r2SCAN+U predicts that monoclinic Cu2NiO2 (C2/c) (temperature: 300 K) has a frequency below which heat is carried (50%) of 54 cm-1 and a frequency below which heat is carried (90%) of 214 cm-1.

r2SCAN + spin-orbit coupling predicts that hole transport in tetragonal CdCu4S8Sn2Zn (P-42m) (remark: The undoped crystal's own electrons and holes change the coefficient by 10 μV/K or more up to 10¹⁹ per cm³ at 600 K and up to 10²⁰ at 900 K, and the second set's often at heavier doping and lower temperature too. Those values, of which some even have their sign reversed, hang on the gap, and on giving electrons and holes the same relaxation time. r2SCAN usually makes a gap too narrow. HSE06 gives these bands a gap of 1.13 eV) has a Seebeck coefficient at 600 K (doping 1e+18 per cm³) of -98 μV/K, a Seebeck coefficient at 600 K (doping 1e+19 per cm³) of 392 μV/K, a Seebeck coefficient at 600 K (doping 1e+20 per cm³) of 296 μV/K and a Seebeck coefficient at 600 K (doping 1e+21 per cm³) of 123 μV/K.

HSE06 + spin-orbit coupling predicts that hole transport in monoclinic BaMg2O7Si2 (C2/c) (remark: The holes are so heavy that they may hop rather than move in bands, which the calculation assumes) has a Seebeck coefficient at 300 K (doping 1e+18 per cm³) of 722 μV/K, a Seebeck coefficient at 300 K (doping 1e+19 per cm³) of 523 μV/K, a Seebeck coefficient at 300 K (doping 1e+20 per cm³) of 325 μV/K and a Seebeck coefficient at 300 K (doping 1e+21 per cm³) of 133 μV/K.

r2SCAN + spin-orbit coupling gives AuTeI (P21/c) (remark: The undoped crystal's own electrons and holes change the coefficient by 10 μV/K or more up to 10¹⁸ per cm³ at 600 K and up to 10¹⁹ at 900 K, and the second set's often at heavier doping and lower temperature too. Those values hang on the gap, and on giving electrons and holes the same relaxation time. r2SCAN usually makes a gap too narrow. HSE06 gives these bands a gap of 1.15 eV) a undoped conductivity over relaxation time (best conducting, 600 K) of 0.0031 ×10¹⁸ per Ω m s, a undoped conductivity over relaxation time (best conducting, 900 K) of 0.081 ×10¹⁸ per Ω m s, a undoped conductivity over relaxation time (second, 600 K) of 0.0030 ×10¹⁸ per Ω m s, a undoped conductivity over relaxation time (second, 900 K) of 0.077 ×10¹⁸ per Ω m s, a undoped conductivity over relaxation time (third, 600 K) of 0.0012 ×10¹⁸ per Ω m s and a undoped conductivity over relaxation time (third, 900 K) of 0.037 ×10¹⁸ per Ω m s.

r2SCAN + spin-orbit coupling gives trigonal BiMgO6Te (P-31c) (remark: The undoped crystal's own electrons and holes change the coefficient by 10 μV/K or more up to 10²¹ per cm³ at 300 K, up to 10²¹ at 600 K and up to 10²¹ at 900 K, and the second set's often at heavier doping and lower temperature too. Those values hang on the overlap, and on giving electrons and holes the same relaxation time. r2SCAN can close a real gap. HSE06 gives these bands no gap) a undoped Seebeck coefficient (300 K) of 3 μV/K, a undoped Seebeck coefficient (600 K) of 6 μV/K and a undoped Seebeck coefficient (900 K) of 11 μV/K.

r2SCAN+rVV10 gives hexagonal ClHILa (P6_3mc) (temperature: 600 K) a median speed (heat carriers along the worst direction) of 1.3 km/s and a median lifetime (heat carriers along the worst direction) of 29 ps.

r2SCAN + spin-orbit coupling gives electrons in Cs2S (Pnma) a highest power factor over relaxation time (300 K) of 4.3 ×10¹⁰ W/(m K² s), a highest power factor over relaxation time (600 K) of 13 ×10¹⁰ W/(m K² s) and a highest power factor over relaxation time (900 K) of 22 ×10¹⁰ W/(m K² s).

r2SCAN and r2SCAN+rVV10 predicts that Ba2CdAs2 (Cmc21) has a largest Pockels coefficient of 1.11 pm/V, a largest n3r of 33.2 pm/V and a largest n3r over the permittivity along the field of 1.95 pm/V.

r2SCAN+rVV10 gives trigonal H6Li2O6Pt (P-3) a vibrational free energy (50 K) of 170 meV/atom, a vibrational free energy (100 K) of 170 meV/atom, a vibrational free energy (200 K) of 164 meV/atom, a vibrational free energy (298 K) of 154 meV/atom, a vibrational free energy (600 K) of 97 meV/atom and a vibrational free energy (1000 K) of -24 meV/atom.

r2SCAN+rVV10 and r2SCAN predicts that monoclinic BaGa4Se7 (Pc) has a strongest infrared line of 215 cm-1, a strongest infrared line's intensity of 297 km/mol, a total infrared intensity of 2210 km/mol and a highest polar longitudinal frequency of 299 cm-1.

r2SCAN+rVV10 gives γ-Cl2Pd (remark: without LO-TO splitting) a highest zone-center phonon frequency of 338 cm⁻¹.

r2SCAN+U gives orthorhombic BBa4Mn3O10 (Amm2) (temperature: 300 K) a lattice thermal conductivity (a) of 2.5 W/(m K), a lattice thermal conductivity (b) of 1.1 W/(m K) and a lattice thermal conductivity (c) of 1.4 W/(m K).